{"formula": "rhombohedral Na₂RuCl₆", "sg": "R3̄", "case": "with the lattice vectors of Na₂RuBr₆", "xc": "OFR2", "total magnetic moment per atom [μB per atom]": 0.22}
{"formula": "trigonal BaRhSbO₆", "sg": "P312", "xc": "DFT-PBEsol", "total magnetic moment per atom [μB per atom]": 0.22}
{"formula": "hexagonal Zr₂TiMnAl₃", "sg": "P6mm", "xc": "mBEEF", "remark": "doubtful", "total magnetic moment per atom [μB per atom]": 0.30}
{"formula": "orthorhombic Ni₅In", "sg": "Cmmm", "xc": "optB88-vdW", "total magnetic moment per atom [μB per atom]": 0.23}
{"formula": "orthorhombic FeRhPt₄", "sg": "Amm2", "case": "with the lattice vectors of FeRhNi₄", "xc": "DFT (LDA)", "total magnetic moment per atom [μB per atom]": 0.53}
{"formula": "trigonal LaMnSbO₆", "sg": "P312", "case": "under biaxial strain of -1% in the (101̄0) plane", "xc": "mBJ", "total magnetic moment per atom [μB per atom]": 0.33}
{"formula": "orthorhombic MgCuZn₂O₄", "sg": "Pmm2", "xc": "rVV10+SOC", "total magnetic moment per atom [μB per atom]": 0.12}
{"formula": "rhombohedral PtNi", "sg": "R3̄m", "case": "with the lattice vectors of CuNi", "xc": "r²SCAN+rVV10", "total magnetic moment per atom [μB per atom]": 0.48, "observed": "unstrained PtNi (disordered, Fm-3m): saturation moment per atom 0.25 μB (disordered, vibrating sample magnetometer)"}